Er4O4S3 (Amm2)
functional: r²SCAN
remark: no self-trapped carrier was found
hole self-trapping energy: 0.00 eV

copper cadmium vanadium oxide CuCdVO4 (Cmcm)
functional: r²SCAN
remark: no self-trapped carrier was found
hole self-trapping energy: 0.00 eV

ordered Cd0.5Zn0.5Te (P-4m2)
functional: r2SCAN+rVV10
remark: no self-trapped carrier was found
hole self-trapping energy: 0.00 eV

CsTaWO6 (Ima2)
functional: r²SCAN
hole self-trapping energy: 0.756 eV
depth of the self-trapped hole's level: 2.10 eV

scandium indium sulfide ScInS3 (Cmc21)
functional: r2SCAN+rVV10
remark: no self-trapped carrier was found
hole self-trapping energy: 0.00 eV

titanium tin oxide TiSnO4 (P-421m)
functional: r²SCAN
hole self-trapping energy: 0.278 eV
depth of the self-trapped hole's level: 1.28 eV

Cu2MgSiSeS3 (Pmn21)
functional: r²SCAN
remark: no self-trapped carrier was found
hole self-trapping energy: 0.00 eV

spinel MgGa2O4 (Fd-3m)
functional: r²SCAN
hole self-trapping energy: 0.47 eV
depth of the self-trapped hole's level: 1.75 eV
depth of the level of a hole self-trapped on O: 1.75 eV

calcium magnesium fluoride CaMgF4 (P21/c)
functional: r²SCAN
hole self-trapping energy: 2.067 eV
depth of the self-trapped hole's level: 5.09 eV

silver zinc gallium telluride AgZnGaTe3 (P-4)
functional: r2SCAN+rVV10
remark: no self-trapped carrier was found
hole self-trapping energy: 0.00 eV

NaGaSiO4 (Pna21)
functional: r²SCAN
hole self-trapping energy: 0.86 eV
depth of the self-trapped hole's level: 2.20 eV
depth of the level of a hole self-trapped on O: 2.20 eV

yttrium tungsten boride YWB4 (Pbam)
functional: r²SCAN
remark: no self-trapped carrier was found
hole self-trapping energy: 0.00 eV

Ga2SiTe (I-42d)
functional: r2SCAN+rVV10
remark: no self-trapped carrier was found
hole self-trapping energy: 0.00 eV

tetragonal silicon disulfide (I-42d)
functional: r2SCAN+rVV10
remark: no self-trapped carrier was found
hole self-trapping energy: 0.00 eV

HfSi2O6 (C2/c)
functional: r²SCAN
hole self-trapping energy: 1.115 eV
depth of the self-trapped hole's level: 2.78 eV

ZrSnO4 (P2/c)
functional: r²SCAN
hole self-trapping energy: 0.727 eV
depth of the self-trapped hole's level: 1.92 eV

ordered Sr0.8Ca0.2Cl2 (R-3m)
functional: r²SCAN
hole self-trapping energy: 1.233 eV
depth of the self-trapped hole's level: 3.10 eV

HgGa4As4S (R3m)
functional: r²SCAN
remark: no self-trapped carrier was found
hole self-trapping energy: 0.00 eV

BiGeTe3 (R-3)
functional: r2SCAN+rVV10
remark: no self-trapped carrier was found
hole self-trapping energy: 0.00 eV

tetragonal hafnia
functional: r²SCAN
hole self-trapping energy: 0.583 eV
depth of the self-trapped hole's level: 2.12 eV

Cd4BeSe5 (I-4)
functional: r2SCAN+rVV10
remark: no self-trapped carrier was found
hole self-trapping energy: 0.00 eV

LiNbO3-type magnesium metastannate
functional: r²SCAN
hole self-trapping energy: 0.67 eV
depth of the self-trapped hole's level: 1.87 eV
depth of the level of a hole self-trapped on O: 1.87 eV

copper mercury aluminum sulfide CuHg2AlS4 (I-4)
functional: r²SCAN
remark: no self-trapped carrier was found
hole self-trapping energy: 0.00 eV

RaGaAlSe4 (P4/nbm)
functional: r2SCAN+rVV10
remark: no self-trapped carrier was found
hole self-trapping energy: 0.00 eV

Zn2AlO2N (Imm2)
functional: r²SCAN
remark: no self-trapped carrier was found
hole self-trapping energy: 0.00 eV

ordered Sr1.25Ca0.75Si (Pm)
functional: r²SCAN
remark: no self-trapped carrier was found
hole self-trapping energy: 0.00 eV

InGa2AlO6 (Cm)
functional: r²SCAN
hole self-trapping energy: 0.76 eV
depth of the self-trapped hole's level: 1.92 eV

Mg2Ge3O8 (P63mc)
functional: r2SCAN+rVV10
hole self-trapping energy: 0.977 eV
depth of the self-trapped hole's level: 2.30 eV

wurtzite magnesium sulphide
functional: r2SCAN+rVV10
hole self-trapping energy: 0.32 eV
depth of the self-trapped hole's level: 1.77 eV

strontium lanthanum gold sulfide SrLaAuS3 (Cmcm)
functional: r2SCAN+rVV10
remark: no self-trapped carrier was found
hole self-trapping energy: 0.00 eV

potassium tin arsenide KSn3As3 (Pnma)
functional: r²SCAN
remark: no self-trapped carrier was found
hole self-trapping energy: 0.00 eV

Aurivillius-phase SBT (Cmc21)
functional: r²SCAN
hole self-trapping energy: 0.61 eV
depth of the self-trapped hole's level: 1.80 eV